harmonic transition-state theory on RPBE//rev-vdW-DF2 gives the reaction Me-amd* → CH3NC(CH3)NCH2* + H* on Ru(10-15) precovered with 17.7 Si per nm² (1.35 nm² cell, Me-amd: N,N'-dimethylacetamidinate) (remark: the surface itself rearranges; the layer rearranges into a lower form than its reference; the layer is metastable; a lower path, on which other bonds change too, may exist) a base-10 logarithm of the forward reaction rate constant in s⁻¹ at 200 °C of -4.3, a base-10 logarithm of the forward reaction rate constant in s⁻¹ at 300 °C of -1.4 and a base-10 logarithm of the forward reaction rate constant in s⁻¹ at 400 °C of 0.8.

harmonic transition-state theory on RPBE//rev-vdW-DF2 gives Ir(CH2CHCH2)(CO)3(ads) → Ir(CH2CCH2)(CO)3(ads) + H(ads) on Ir(111) at a NH precoverage of 5.6 nm⁻² (cell cross-section 1.61 nm^2) (remark: a bond is so stretched that an adsorbate may be little more than its pieces; a ligand is bound by another atom than usual; the layer rearranges into a higher form than its reference, and a lower one may exist; an adsorbed state may be short-lived; the layer has a lower arrangement that the search missed; the search may have missed a lower arrangement of the layer; may be too fast, as any rise to the separated fragments isn't counted) a base-10 logarithm of the forward reaction rate constant in s⁻¹ at 200 °C of 9.2, a base-10 logarithm of the forward reaction rate constant in s⁻¹ at 300 °C of 9.9 and a base-10 logarithm of the forward reaction rate constant in s⁻¹ at 400 °C of 10.4.

harmonic transition-state theory on optB88-vdW//rev-vdW-DF2 predicts that the reaction Al(N(CH3)2)2Cl* → Al(N(CH3)2)2* + Cl* on Al/Cu-terminated θ-CuAl2(101) (remark: the same calculation in rev-vdW-DF2 missed its lab check on barriers) has a base-10 logarithm of the forward reaction rate constant in s⁻¹ at 200 °C of 7.4, a base-10 logarithm of the forward reaction rate constant in s⁻¹ at 300 °C of 8.5, a base-10 logarithm of the forward reaction rate constant in s⁻¹ at 400 °C of 9.4, a log10 of the reverse rate constant in s⁻¹ at 300 °C, per site at unit coverages of 13.1 and a log10 of the reactive sticking coefficient at 300 °C of 0.0.

harmonic transition-state theory on RPBE//rev-vdW-DF2 gives Ti(C6H6)2(NH3)(a) → Ti(C6H6)2(a) + NH3(a), TiN(100), N/Ti termination a base-10 logarithm of the forward reaction rate constant in s⁻¹ at 200 °C of 13.0, a base-10 logarithm of the forward reaction rate constant in s⁻¹ at 300 °C of 13.1, a base-10 logarithm of the forward reaction rate constant in s⁻¹ at 400 °C of 13.1 and a log10 of the reverse rate constant in s⁻¹ at 300 °C, per site at unit coverages of 5.7.

harmonic transition-state theory on rev-vdW-DF2 gives the reaction Al(CH3)2(Cp)* → Al(CH3)2* + (Cp)* on Al/Ru-terminated RuAl(110) (remark: this method missed its lab check on barriers; an adsorbate's ring lies on the surface, and has nearly left its metal; further bonds break past the saddle) a base-10 logarithm of the forward reaction rate constant in s⁻¹ at 200 °C of 9.5, a base-10 logarithm of the forward reaction rate constant in s⁻¹ at 300 °C of 10.3 and a base-10 logarithm of the forward reaction rate constant in s⁻¹ at 400 °C of 10.9.

harmonic transition-state theory on rev-vdW-DF2 predicts that the reaction Ru(CO)4* → Ru(CO)3* + CO* on Ru/Si-terminated CsCl-type RuSi(110) precovered with 3.1 N(CH3)2 per nm² (cell cross-section 0.97 nm^2) (remark: this method missed its lab check on clean surfaces' barriers; the surface itself rearranges; may be too fast, as any rise to the separated fragments isn't counted) has a base-10 logarithm of the forward reaction rate constant in s⁻¹ at 200 °C of 2.7, a base-10 logarithm of the forward reaction rate constant in s⁻¹ at 300 °C of 4.4, a base-10 logarithm of the forward reaction rate constant in s⁻¹ at 400 °C of 5.6 and a base-10 logarithm of the reaction probability per incident gas molecule at 300 °C, if not blocked by the layer of 0.0.

harmonic transition-state theory on optB88-vdW//rev-vdW-DF2 predicts that the surface step CH3NC(CH3)O* + O* → CH3C(O)NCH2* + OH* on the (0001) face of cobalt (remark: the same calculation in rev-vdW-DF2 missed its lab check on barriers) has a log10 k_fwd (s⁻¹ per site, unit coverages) at 200 °C of -0.4, a log10 k_fwd (s⁻¹ per site, unit coverages) at 300 °C of 1.9, a log10 k_fwd (s⁻¹ per site, unit coverages) at 400 °C of 3.5 and a log10 of the reverse rate constant in s⁻¹ at 300 °C, per site at unit coverages of 4.8.

harmonic transition-state theory on rev-vdW-DF2 predicts that the reaction Rh(hfac)(CO)2* → Rh(CO)2* + hfac* on Rh(111) precovered with 5.7 CO per nm² (1.57 nm² cell, hfac: hexafluoroacetylacetonate) (remark: this method missed its lab check on clean surfaces' barriers; the barrier may be too high, as the path starts above the reactants' lowest state; may be too fast, as any rise to the separated fragments isn't counted) has a base-10 logarithm of the forward reaction rate constant in s⁻¹ at 200 °C of 3.0, a base-10 logarithm of the forward reaction rate constant in s⁻¹ at 300 °C of 4.6, a base-10 logarithm of the forward reaction rate constant in s⁻¹ at 400 °C of 5.7 and a base-10 logarithm of the reaction probability per incident gas molecule at 300 °C, if not blocked by the layer of 0.0.

harmonic transition-state theory on RPBE//rev-vdW-DF2 gives the dissociation of MoF6* into MoF5* and F* on the Si-terminated (112) surface of tetragonal MoSi2 precovered with 14.5 F atoms/nm² (cell cross-section 1.24 nm^2) (remark: the surface itself rearranges; the layer rearranges into a lower form than its reference; it may split as it lands; the layer has a lower arrangement that the search missed; counts from the reactant's rearranged layer; the top may be too high, as its layer is in a higher form than the reactant's; may include a further rebuilding of the surface; no saddle was found on the path; the reactant is unbound in this method, so this means little) a base-10 logarithm of the forward reaction rate constant in s⁻¹ at 200 °C of 9.4, a base-10 logarithm of the forward reaction rate constant in s⁻¹ at 300 °C of 10.1 and a base-10 logarithm of the forward reaction rate constant in s⁻¹ at 400 °C of 10.5.

harmonic transition-state theory on optB88-vdW//rev-vdW-DF2 gives the reaction Ni(CH3)Cl* → NiCl* + CH3* on Ni(111) (remark: the same calculation in rev-vdW-DF2 missed its lab check on barriers) a base-10 logarithm of the forward reaction rate constant in s⁻¹ at 200 °C of 8.0, a base-10 logarithm of the forward reaction rate constant in s⁻¹ at 300 °C of 8.8, a base-10 logarithm of the forward reaction rate constant in s⁻¹ at 400 °C of 9.4 and a log10 of the reverse rate constant in s⁻¹ at 300 °C, per site at unit coverages of 10.6.

harmonic transition-state theory on optB88-vdW//rev-vdW-DF2 gives the transfer of one hydrogen atom from SiH3CH3* to the surface, leaving SiH2CH3*, on Cl-modified NiSi(111) (Ni/Si-terminated, 6.9 preadsorbed Cl/nm²) (cell cross-section 1.16 nm^2) (remark: the same calculation in rev-vdW-DF2 missed its lab check on clean surfaces' barriers; the saddle has no imaginary mode on a rigid slab; the surface itself rearranges) a base-10 logarithm of the forward reaction rate constant in s⁻¹ at 200 °C of 6.0, a base-10 logarithm of the forward reaction rate constant in s⁻¹ at 300 °C of 7.0 and a base-10 logarithm of the forward reaction rate constant in s⁻¹ at 400 °C of 7.7.

harmonic transition-state theory on r2SCAN+rVV10//rev-vdW-DF2 gives the transfer of one iodine atom from ScI3* to the surface, leaving ScI2*, on H-modified Al3Sc(111) (Al/Sc-terminated, 10.3 preadsorbed H/nm²) (cell cross-section 1.16 nm^2) (remark: the same calculation in rev-vdW-DF2 missed its lab check on clean surfaces' barriers; the barrier may be too high, as the path starts above the reactants' lowest state; the saddle has no imaginary mode on a rigid slab; may be too fast, as any rise to the separated fragments isn't counted) a base-10 logarithm of the forward reaction rate constant in s⁻¹ at 200 °C of 2.6, a base-10 logarithm of the forward reaction rate constant in s⁻¹ at 300 °C of 4.3, a base-10 logarithm of the forward reaction rate constant in s⁻¹ at 400 °C of 5.5 and a base-10 logarithm of the reaction probability per incident gas molecule at 300 °C, if not blocked by the layer of 0.0.

harmonic transition-state theory on RPBE//rev-vdW-DF2 gives MoO2Cl2(ads) → MoO2Cl(ads) + Cl(ads) on Mo(110) at an Al precoverage of 14.3 nm⁻² (cell cross-section 1.12 nm^2) (remark: it may split as it lands; may be too fast, as any rise to the separated fragments isn't counted) a base-10 logarithm of the forward reaction rate constant in s⁻¹ at 200 °C of 10.0, a base-10 logarithm of the forward reaction rate constant in s⁻¹ at 300 °C of 10.5 and a base-10 logarithm of the forward reaction rate constant in s⁻¹ at 400 °C of 10.9.

harmonic transition-state theory on rev-vdW-DF2 gives the reaction Ta(NH2)(Cp)* → Ta(NH2)* + (Cp)* on N-terminated ε-TaN(10-11) (remark: this method missed its lab check on barriers; the saddle has no imaginary mode on a rigid slab; the surface itself rearranges) a base-10 logarithm of the forward reaction rate constant in s⁻¹ at 200 °C of -12.4, a base-10 logarithm of the forward reaction rate constant in s⁻¹ at 300 °C of -7.9, a base-10 logarithm of the forward reaction rate constant in s⁻¹ at 400 °C of -4.8 and a log10 of the reverse rate constant in s⁻¹ at 300 °C, per site at unit coverages of -1.2.

harmonic transition-state theory on r2SCAN+rVV10//rev-vdW-DF2 gives the reaction SiH4* + Cl* → SiH3* + HCl* on Si/Ti-terminated C54-TiSi2(131) (axes a < b < c) (remark: the same calculation in rev-vdW-DF2 missed its lab check on barriers; the path's real top is probably higher; probably too high; only an estimate, as no saddle converged; a reactant or product has no intact minimum) a log10 k_fwd (s⁻¹ per site, unit coverages) at 200 °C of -6.1, a log10 k_fwd (s⁻¹ per site, unit coverages) at 300 °C of -2.5 and a log10 k_fwd (s⁻¹ per site, unit coverages) at 400 °C of 0.1.

harmonic transition-state theory on optB88-vdW//rev-vdW-DF2 predicts that the reaction Zr(CH3O)(MeCp)2(CH3)* → Zr(cyclo[C(CH2)CHCHCHCH])(CH3O)(MeCp)(CH3)* + H* on Al-terminated D023-ZrAl3(110) (remark: the same calculation in rev-vdW-DF2 missed its lab check on barriers) has a base-10 logarithm of the forward reaction rate constant in s⁻¹ at 200 °C of -3.1, a base-10 logarithm of the forward reaction rate constant in s⁻¹ at 300 °C of -0.4, a base-10 logarithm of the forward reaction rate constant in s⁻¹ at 400 °C of 1.6, a log10 of the reverse rate constant in s⁻¹ at 300 °C, per site at unit coverages of -1.0 and a log10 of the reactive sticking coefficient at 300 °C of -8.1.